Computed values

LDA predicts that neutral Va_Se in CdZn2S2Se (R3m) (supercell size: 24 atoms, reference: pure elements) has a defect formation energy of 1.71 eV.
PBEsol predicts that neutral Se_Te in Cd8S5SeTe2 (Pmm2) (supercell size: 32 atoms, reference: pure elements) has a defect formation energy of -0.48 eV.
r2SCAN gives a neutral S vacancy (site 3 of 3) in Ba6PtS5 (C2/m) (36-atom cell, from the pure elements) a defect formation energy of 5.05 eV.
PBEsol gives neutral H_i in Zr3TiN4 (I4/mmm) (supercell size: 32 atoms, reference: pure elements) a defect formation energy of 1.52 eV.
r2SCAN+SOC gives a neutral Zr-on-Ag antisite (12-fold site) in ZrAg2In (P4mm) (32-atom cell, from the pure elements) (remark: doubtful: it includes the strain energy of another functional's geometry) a defect formation energy of 0.04 eV.
PBEsol predicts that neutral Va_Co in MnCo2Si (P4/mmm) (supercell size: 32 atoms, reference: pure elements) has a defect formation energy of 1.33 eV.
optB88-vdW predicts that neutral B_i in TiNbZn4 (F-43m) (supercell size: 24 atoms, reference: pure elements) (remark: doubtful: it includes the strain energy of another functional's geometry) has a defect formation energy of 1.36 eV.
LDA gives neutral Va_Cu in KCuTe (P-6m2) (supercell size: 24 atoms, reference: pure elements) (remark: doubtful: it includes the strain energy of another functional's geometry) a defect formation energy of 0.05 eV.
r2SCAN predicts that neutral B_i in Ta5NbMo6 (Immm) (supercell size: 24 atoms, reference: pure elements) has a defect formation energy of 1.22 eV.
r2SCAN+D3(BJ) gives neutral Va_O (3-fold site) in NaInGe2O6 pyroxene (supercell size: 40 atoms, reference: pure elements) a defect formation energy of 3.57 eV.
HSE06 predicts that neutral Va_Al in Ca6Al2O (C2/m) (supercell size: 36 atoms, reference: pure elements) (remark: doubtful: it includes the strain energy of another functional's geometry) has a defect formation energy of 0.97 eV.
r2SCAN gives a neutral Al vacancy in Y3IrAl3SnGe (P3) (27-atom cell, from the pure elements) a defect formation energy of 1.94 eV.
PET-MAD-S 1.6 (machine-learned potential) gives neutral Va_Pt (12-fold site) in Ca3Pt6PdB2 (C2/m) (supercell size: 36 atoms, reference: pure elements) a defect formation energy of 2.29 eV.
PBEsol predicts that neutral Va_C in Hf4Ti2CN5 (P3m1) (supercell size: 48 atoms, reference: pure elements) has a defect formation energy of 1.86 eV.
r2SCAN-L gives neutral Va_Ga in AgGaSe2O8 (C2/m) (supercell size: 48 atoms, reference: pure elements) (remark: doubtful: it includes the strain energy of another functional's geometry) a defect formation energy of 7.23 eV.
r2SCAN gives a neutral O interstitial in RbAgBr3 (I4/m) (30-atom cell, from the pure elements) a defect formation energy of 0.94 eV.